a bilayer of α-In2Se3-type In2S3 (fourfold side down) on α-In2Se3-type In2S3 (fourfold side up) sliding from AcBbA BcCaB to AcBbA CaAbC stacking (at -4% biaxial strain, sites lettered from the bottom, anions in capitals) was studied in r2SCAN+rVV10 (remark: not checked against measurements; a layer's own planes slip at some shifts, so it may keep its form only by symmetry), where its energy of a shear domain wall (Frenkel-Kontorova model) equals 0.662 eV/nm, its energy of a tensile domain wall (Frenkel-Kontorova model) equals 1.242 eV/nm and its width of a tensile domain wall (Frenkel-Kontorova model) equals 7.88 nm.
a bilayer of α-In$_2$Se$_3$-type Al$_2$Te$_3$ (fourfold side down) on α-In$_2$Se$_3$-type Al$_2$Te$_3$ (fourfold side up) sliding from AcBbA BcCaB to AcBbA CaAbC stacking (sites labeled bottom to top, uppercase for anions and lowercase for cations) was studied in r2SCAN+rVV10 (remark: not checked against measurements), where its energy of a shear domain wall (Frenkel-Kontorova model) equals 0.708 eV/nm, its energy of a tensile domain wall (Frenkel-Kontorova model) equals 1.229 eV/nm and its width of a tensile domain wall (Frenkel-Kontorova model) equals 7.90 nm.
Within optB86b-vdW, a bilayer of WSSe (Se-W-S from the bottom) on WSSe (S-W-Se from the bottom) sliding from AbA BcB to AbA CaC stacking (at +2% biaxial strain, sites lettered from the bottom, anions in capitals) (remark: not checked against measurements; sensitive to the choice of valence shells) is found to have an energy of a shear domain wall (Frenkel-Kontorova model) of 0.885 eV/nm, an energy of a tensile domain wall (Frenkel-Kontorova model) of 1.398 eV/nm and a width of a tensile domain wall (Frenkel-Kontorova model) of 6.42 nm.